1. Te₂SO₇ (Pmn2₁): r²SCAN+rVV10 shear modulus 22 GPa, Young's modulus 56 GPa